With PET-OMAD-S (machine-learned potential), we obtain for AsGa₅N₂P₂ (R3m) a formation energy of -0.20 eV per atom. Calculations on AlGa₂InO₆ (Cm) with PBEsol (remark: doubtful: it includes the strain energy of another functional's geometry) yield a formation energy of -2.07 eV per atom. With r2SCAN+D3(BJ), we obtain for a two-dimensional structure of CrGeTe₃ (R3̄) (number of layers: 1) a formation energy of -0.23 eV per atom. With PBEsol, we obtain for GaInO₆Sc₂ (R3) a formation energy of -2.67 eV per atom. With PBEsol, we obtain for AlAs₄Ga₅P₂ (P1) a formation energy of -0.36 eV per atom. Calculations on Ba₂O₆SnTi (P4/mmm) with PBEsol yield a formation energy of -2.76 eV per atom. Calculations on S₄SeSn₃Te (P3m1) with PBE (remark: doubtful: it includes the strain energy of another functional's geometry) yield a formation energy of -0.26 eV per atom. Calculations on Al₂AsGaInPSb₂ (Cm) with PBE+D3 yield a formation energy of -0.25 eV per atom. With r²SCAN, we obtain for Al₄BaGe₂Si₂Zr (P2/m) (remark: doubtful: it includes the strain energy of another functional's geometry) a formation energy of -0.23 eV per atom. With PET-MAD-S 1.6 (machine-learned potential), we obtain for As₃BGaIn (P3m1) a formation energy of -0.05 eV per atom. Calculations on LaNbO₈ScTa (C2) with MACE-MPA-0 (machine-learned potential) yield a formation energy of -3.24 eV per atom. Calculations on Na₂NbO₆Sb (Fm3̄m) with SevenNet-0 (machine-learned potential) yield a formation energy of -2.00 eV per atom.